Computed values

Q: What does r2SCAN+rVV10 give for CuCr2Se4 in Fd-3m?
A: The share of Se p in the states at the Fermi level is 64 %.

Q: What does GGA-PBE give for Mn3GaAs in P4/nmm?
A: The density is 7.43 g/cm³, the energy above competing phases is 39 meV/atom, the cohesive energy is 3.58 eV/atom and the states at Fermi level is 0.58 per eV per atom.

Task: estimate the r2SCAN meta-GGA result for GaBa₂SbO₆ in Fm3̄m, cubic.
Answer: volume 13 Å³ per atom

Q: What does r2SCAN meta-GGA give for Eu₂O₂Br in P3̄m1, trigonal (remark: the magnetic order is undecided)?
A: The net magnetic moment is 2.6 μB per atom.

Q: What does r2SCAN+rVV10 give for Ba₅O₂S₃ in I4/mmm, tetragonal?
A: The formation energy is -2.4 eV per atom.

Q: What does r2SCAN meta-GGA give for NbMgEuSrO₆ in Cm, monoclinic?
A: The computed least direct gap is 0.24 eV.

Task: estimate the r2SCAN+U result for NbMo2O8 in Cm.
Answer: net magnetic moment 0.0 μB per atom

Q: What does r2SCAN meta-GGA give for Yb₃SrO₄ in Pm3̄m, cubic?
A: The density is 9.59 g/cm³, the energy above competing phases is 61 meV/atom, the cohesive energy is 5.47 eV/atom and the states at Fermi level is 0.40 per eV per atom.

Task: estimate the r2SCAN+U+rVV10 result for CrMnBr₄ in P2₁2₁2, orthorhombic.
Answer: largest atomic moment 4.50 μB, magnetisation 0.00 T and lead of parallel spins over the best other order -15 meV per magnetic atom

Task: estimate the r2SCAN meta-GGA result for MgTi2O4 in R3m.
Answer: computed band gap 0.0 eV

Q: What does GGA-PBE give for Ti2Pd4Ge3 in Amm2?
A: The net magnetic moment is 0.0 μB per atom.

Q: What does r2SCAN+rVV10 give for ZnCo2S4 in Pmn21?
A: The largest atomic moment is 2.10 μB, the magnetisation is 0.00 T, the size of the spin polarisation at Fermi level is 0.0 % and the lead of parallel spins over the best other order is -183 meV per magnetic atom.